Task: estimate the PBEsol result for a film with its surfaces parallel to the (001) planes of Ta4Mo (about 8 Å thick ({100} on the underlying cubic axes), with V for the outermost Ta).
Answer: average nearest-neighbor distance 2.657 Å, z_max − z_min of the atomic positions 5.771 Å and separation between a replacement atom and the closest atom in the rest of the thin film 2.625 Å

Q: What does r²SCAN+D3(BJ) give for a sheet of Pd3NiSe8 in C2/m (1 layer)?
A: The average nearest-neighbor distance is 2.431 Å, the z_max − z_min of the atomic positions is 2.716 Å and the cell parameter a is 7.244 Å.

Task: estimate the r²SCAN+rVV10 result for a sheet of NiBi2F8 in C2/m (1 layer) (remark: not the ground state).
Answer: average nearest-neighbor distance 2.150 Å, z_max − z_min of the atomic positions 2.798 Å, cell parameter a 3.477 Å and b-axis lattice constant 19.23 Å

Task: estimate the r2SCAN result for the (100) surface of Au4In in I4/m (6.6 Å film).
Answer: average nearest-neighbor distance 2.775 Å, separation of the film's two opposite outermost atomic planes 5.164 Å and shortest interatomic contact 2.746 Å

Task: estimate the PBEsol result for the (311) surface of Fe3Ge in Pm-3m (4.3 Å film) (remark: doubtful: the cells may differ in a second way, such as a distortion that only some of them made, so their differences needn't come from the stated change).
Answer: average nearest-neighbor distance 2.390 Å, separation of the film's two opposite outermost atomic planes 3.535 Å and shortest interatomic contact 2.359 Å

Q: What does HSE06 give for the (100) Ca2SnS4 surface in Pbam (10.6 Å film)?
A: The average nearest-neighbor distance is 2.599 Å, the separation of the film's two opposite outermost atomic planes is 10.31 Å and the shortest interatomic contact is 2.426 Å.

Task: estimate the r2SCAN result for the (100) Rb2NaHgF6 surface in I4/m (6.1 Å film).
Answer: average nearest-neighbor distance 2.208 Å, separation of the film's two opposite outermost atomic planes 5.440 Å and shortest interatomic contact 2.045 Å

Q: What does r2SCAN give for the (11-20) TaTi2C3 surface in P-3m1 (9.2 Å film)?
A: The average nearest-neighbor distance is 2.100 Å, the separation of the film's two opposite outermost atomic planes is 7.770 Å and the shortest interatomic contact is 2.021 Å.

Q: What does r2SCAN give for the (11-20) surface of CaScSe2 in R-3m (5.9 Å film)?
A: The average nearest-neighbor distance is 2.717 Å, the separation of the film's two opposite outermost atomic planes is 4.097 Å and the shortest interatomic contact is 2.622 Å.

Task: estimate the r2SCAN result for the (100) LaMnFeSi2 surface in I-4m2 (7.9 Å film).
Answer: average nearest-neighbor distance 2.470 Å, separation of the film's two opposite outermost atomic planes 6.171 Å and shortest interatomic contact 2.290 Å

Task: estimate the r2SCAN result for the (001) B1 indium(II) selenide surface (17.4 Å film).
Answer: average nearest-neighbor distance 2.908 Å, separation of the film's two opposite outermost atomic planes 15.01 Å and shortest interatomic contact 2.871 Å

Task: estimate the r2SCAN result for the (110) surface of YTi2Ru3 in P4/mmm (8.8 Å film).
Answer: average nearest-neighbor distance 2.599 Å, separation of the film's two opposite outermost atomic planes 7.588 Å and shortest interatomic contact 2.513 Å